DFT results

With DFT (r2SCAN), we obtain for an O atom (bonded to 2 In and 2 Ga at 1.87 to 2.34 Å) in low-density a-InGaZnO4 model with ρ = 5.53 g·cm⁻³ (pristine, quenched model 2) (remark: such values missed their lab check; a learned potential made the glass) a nuclear quadrupole coupling constant C_Q of ¹⁷O of 2.91 MHz and a quadrupolar asymmetry parameter ηQ of 0.55.

Calculations on *AlHF → *AlH + *F on RuAl(100) (Al-terminated) with optB88-vdW//rev-vdW-DF2 (remark: this method puts whole depositions too far uphill) yield a ΔE_rxn (species adsorbed separately) of 0.27 eV.

Calculations on SiH3(NMe2) adsorbed on bare Cu2O(111) (intact molecule, surface coverage 0.81 nm^-2) with r2SCAN+rVV10 (remark: at best metastable, as a reacted form is lower in r2SCAN+rVV10) yield a shortest N_ads–Cu_surf bond distance of 1.95 Å, a largest-magnitude change in Si-N bond length on adsorption (signed) of 0.079 Å and a largest-magnitude change in C-N bond length on adsorption (signed) of 0.041 Å.

Calculations on an In atom (bonded to 5 O; to 6 O without the defect; 2.64 Å from the defect) at an O vacancy holding two H (charge +2; as one H on metal and a hydroxyl; the missing O was bonded to 2 In and 2 Zn; nearest metals Zn at 1.9 Å, In at 2.2 Å, In at 2.2 Å, Zn at 2.6 Å and Zn at 3.5 Å) in a-In–Ga–Zn–O with cation ratio In:Ga:Zn = 2:1:1 with LAK on r2SCAN geometries (remark: such values missed their lab check, which had only other elements; a learned potential made the glass) yield a ¹¹⁵In quadrupole coupling C_Q (eQV_zz/h) of 284 MHz.

Calculations on methoxo(methyl)bis(methylcyclopentadienyl)hafnium adsorbed on β-Si3N4(0001) surface with OH and NH densities of 6.0 and 6.0 nm⁻², respectively (1.50 nm² surface unit cell) with transition-state theory on ωB97M-V//r2SCAN+rVV10 (remark: not checked against measurements; the slab has a lower form) yield an Ea(molecular desorption, 250 °C) in the Arrhenius rate law of 1.10 eV, a log10 k_des (k_des in s⁻¹) for desorption of the intact molecule at 150 °C of 6.6, a log10 k_des (k_des in s⁻¹) for desorption of the intact molecule at 250 °C of 9.1, a log10 k_des (k_des in s⁻¹) for desorption of the intact molecule at 350 °C of 10.8 and a log10 k_des (k_des in s⁻¹) for desorption of the intact molecule at 450 °C of 12.0.

With ωB97M-V//ωB97X-D3(BJ), we obtain for the gas-phase dissociation TaF5(OH2)⁻ → TaF4(OH2)⁻ (as loosely held pieces) + F (remark: not checked against measurements) a ΔE_diss(0 K) of 5.23 eV.

Calculations on the aqueous-phase Si-H cleavage reaction between HF and the SiH(SiH3)2-H cluster representing silicon (3 additional explicit water molecules, 1 M etchant, associative mechanism) with ωB97M-V/SMD//B3LYP-D4 (remark: this method missed its lab check) yield an electronic energy of the pre-reaction complex with respect to the separated reactants of -18.0 kJ/mol, an Eel(TS1) − Eel(separated reactants) for Si–F bond formation with 2 H transfers of 41.2 kJ/mol, an electronic energy ΔE of the addition intermediate referenced to the free reactants of 39.2 kJ/mol, an electronic energy at the second saddle point (breaking Si···H bond, transfer of H) with the separated reactants taken as zero of 44.6 kJ/mol and an electronic energy of the product complex relative to the isolated reactants of -59.8 kJ/mol.

Calculations on the gas-phase dissociation NEt2⁻ → CH3CHNCH2CH3 + H⁻ (parent molecule: diethylaminyl radical) with ωB97M-V//ωB97X-D3(BJ) (remark: not checked against measurements) yield a ΔE_diss(0 K) of 1.17 eV.

Calculations on the reaction Si-C + H2 → Si-H + H-C of one molecule with one Si-C bond in organosilicate glass (SiCOH) with 25% of the bridging O atoms replaced by CH2 (Si32C16O48H32 supercell) (after reaction at a single typical site (originally: bond length 1.87 Å, attacked Si with 1 O and 3 C neighbors, departing C with 2 H and 2 Si at 109°, 110° and 116° to the bond)) with r2SCAN+rVV10 (remark: the glass is a bond-switching model) yield a distance between the attacked Si and the leaving C of 3.67 Å, a d(Si–H) between the attacked atom and the attacking atom from the molecule of 1.46 Å, a H(attacking)–H(transferred) distance of 2.10 Å and a distance between the leaving C and the transferred H of 1.09 Å.

With B2GP-PLYP-D3(BJ)//ωB97X-D3(BJ), we obtain for the gas-phase dissociative ionization e⁻ + NiF(dmap) → Ni(dmap)⁺ + F + 2 e⁻ (dmap: 1-dimethylamino-2-propoxo) (remark: not checked against measurements) a thermochemical threshold Eth(0 K) of 11.74 eV.

With RPBE//rev-vdW-DF2, we obtain for the surface dissociation step SiCl3* + * → SiCl2* + Cl* on Co/Si-terminated CoSi(100) (remark: not checked against measurements) a ΔE_rxn (species adsorbed separately) of 0.22 eV.

Calculations on an N atom (in a molecule with no bond to the surface; bonded to 3 C; accepting an H bond from O) of intact adsorbed NEt3 on (101) face of alpha-cristobalite SiO2 carrying 4.9 hydroxyls per square nanometre as single silanols (adsorbate coverage of 0.61 per nm²) with r2SCAN ΔSCF on r2SCAN+rVV10 geometries (remark: its lab check passed, but had no case like this) yield a N 1s BE (vs. E_vac of the adsorbate-free surface, one-point calibration to experiment) of 405.17 eV.

Calculations on P substituting for one Si atom at a depth of 4.5 Å in Mo/Si-terminated tetragonal MoSi2(110) with rev-vdW-DF2 (remark: this method missed its lab check on pure metals) yield a ΔE_sub (P from PH3(g) − 3/2 H2(g), Si to Si(s)) of -0.22 eV.

With r2SCAN+rVV10//rev-vdW-DF2, we obtain for the surface dissociation step AlBr2Cl* + * → AlBr2* + Cl* on Al/Sc-terminated Al3Sc(111) (remark: the same calculation in rev-vdW-DF2 missed its lab check) a barrier height from the adsorbed reactant to the transition state of 0.25 eV and an Ea,app (from the gas-phase reactant) of -1.79 eV.

With harmonic transition-state theory on optB88-vdW//rev-vdW-DF2, we obtain for the loss of one H atom from adsorbed RhHCl2 to the Rh(111) surface, leaving RhCl2* and H* (remark: the same calculation in rev-vdW-DF2 missed its lab check on barriers) a log10 of the rate constant of the forward reaction in s⁻¹ at 200 °C of 13.0, a log10 of the rate constant of the forward reaction in s⁻¹ at 300 °C of 13.0, a log10 of the rate constant of the forward reaction in s⁻¹ at 400 °C of 13.0 and a log10 of the reverse reaction rate per site in s⁻¹ at unit coverages and 300 °C of 12.4.

With HSE06-D3//r2SCAN+rVV10, we obtain for SiMe4 adsorbed on a free monolayer of h-BN (intact molecule, surface coverage 0.74 nm^-2) (remark: not checked against measurements) an electronic adsorption energy ΔE_ads, exothermic negative of -0.38 eV.